Computed values

| compound | space group | case | method | calculated electronic band gap [eV] | experiment |
|---|---|---|---|---|---|
| wurtz-stannite Cu<sub>2</sub>HgSiSe<sub>4</sub> | - | - | GGA-PBEsol | 0.00 | - |
| ordered Sn<sub>0.5</sub>Ge<sub>0.5</sub>Se<sub>0.5</sub>Te<sub>0.5</sub> | Pm, #6 | +3% biaxial strain parallel to (001), zero out-of-plane strain | HSE | 1.16 | - |
| Ca<sub>4</sub>ZnO<sub>5</sub> | I4, #79 | +0.5% (001) biaxial strain | LDA | 3.16 | - |
| Co<sub>2</sub>Pd<sub>3</sub> | C2/m, #12 | - | GGA-PBEsol | 0.00 | - |
| YBiO4 | I41/amd | -0.8% biaxial strain in the (001) plane | HSE | 2.48 | - |
| C<sub>14</sub>H<sub>16</sub>Cl<sub>2</sub>N<sub>2</sub>O<sub>6</sub> | P-1, #2 | external pressure of 2 GPa | HSE06+D3(BJ) | 2.43 | - |
| GeSe<sub>2</sub> (germanium(IV) selenide) | I-42d, #122 | external pressure of 8 GPa | MN12-L | 1.05 | GeSe2 (amorphous) at ambient pressure: optical gap = 2.25 eV |
| InGeS<sub>3</sub> | C2/m, #12 | external pressure of 1.5 GPa | PBEsol+D3(BJ) | 0.63 | - |
| Cd2Al | Immm | - | sX-LDA | 0.00 | - |
| LuScSi | I4/mmm | -3% biaxial strain in the (001) plane | rMS-RPBEl | 0.00 | - |
| Nb<sub>9</sub>AsO<sub>25</sub> | P4/n, #85 | - | HSE | 3.78 | - |
| BaIr2BAs | I4mm | +5.4% shear strain between [110] and [001] | LDA | 0.00 | - |
| CsVAs2O7 | C2 | - | CAM-B3LYP | 6.89 | - |
| Mg<sub>2</sub>Pt<sub>9</sub>Ir | P4/mmm, #123 | - | HSE | 0.00 | - |
| BePb3S3Se | Pmmm | - | HSE | 0.00 | - |
| AuAlTi2O6 | P4/mmm | at 12 GPa | OFR2 | 0.00 | - |